First-principles data

* an isolated pair of neutral Zn and Cs atoms, lowest electronic state found, spin-unrestricted: scalar-relativistic r2SCAN difference between the numbers of majority- and minority-spin electrons at 2.2 Å 1, difference between the numbers of majority- and minority-spin electrons at 2.4 Å 1, difference between the numbers of majority- and minority-spin electrons at 2.6 Å 1, difference between the numbers of majority- and minority-spin electrons at 2.8 Å 1, difference between the numbers of majority- and minority-spin electrons at 3 Å 1, difference between the numbers of majority- and minority-spin electrons at 3.25 Å 1
* LiPtIn2 (Fm-3m): r2SCAN + Boltzmann transport with electron-phonon scattering (remark: this method missed its lab check on Hall coefficients for a constant mean free path) initial slope dρ_H/dB of the ordinary Hall resistivity at 295 K (negative if electron-like) 1.33 ×10⁻¹⁰ m³/C, Hall mobility limited by electron-phonon scattering at T = 295 K 15 cm² V⁻¹ s⁻¹
* one N atom replacing one O atom in amorphous In-Zn oxide (In:Zn atomic ratio 1:2), at an O position whose bonds measured 1.95 and 2.03 Å to Zn and 2.12 and 2.51 Å to In before the defect was created: HSE (remark: a learned potential made the glass; not checked against measurements, and a related check on crystals missed; a single hole may be bound too weakly; one site in one model; includes a lasting rearrangement of the glass) U_eff 0.15 eV
* equilibrium [BF3(H2O)](aq) + F⁻(aq) ⇌ [BF4]⁻(aq) + H2O: PBE0-D3(BJ)/SMD//B3LYP-D4 with 12 explicit outer waters (remark: the same calculation in ωB97M-V/SMD missed its lab check; the method's mean absolute error on like measurements is 2.2 log units) binding constant expressed as log10 K at 25 °C 3.1
* alpha-quartz silicon dioxide (P3_221), H_{i}-Ga_{Si} associate, charge -1, spin 1/2, about C1 symmetry, nucleus: Ga with 3 O at 1.82 to 1.93 Å, part of the defect and with the most spin: PBEsol on HSE06 geometries (remark: this charge is never the stable one) ⁶⁹Ga quadrupole coupling constant 20.5 MHz, net spin within the atom's Voronoi cell 0.511 electrons
* H/Si(100)-(2×1) at 1 ML coverage (one H on each dimerized Si), band of the bend of SiH bonded to three Si (4 modes per cell) at the reacting site before the step Si-H* + MoO2Cl2 → Si-MoO2Cl* + HCl, computational cell 1.2 nm² in area: rev-vdW-DF2 intensity-weighted band center in the harmonic approximation 592 1/cm
* gaseous WHCl⁻, sextet, anion of: chlorohydridotungsten: r2SCAN-D4//ωB97X-D3(BJ) E_elec(S = 3/2) − E_elec(S = 5/2) 0.54 eV
* gaseous BH3(py)⁻, doublet, anion of: trihydrido(pyridine)boron: ωB97X-D3(BJ) B Hirshfeld charge -0.10 e, Hirshfeld charge on each terminal H atom bonded to the central B -0.14 e, Hirshfeld charge on the pyridine ligand -0.48 e, spin population (Hirshfeld) of the boron atom 0.02, Hirshfeld spin population on each terminal H atom bonded to the central B 0, Hirshfeld spin population on the pyridine ligand 0.96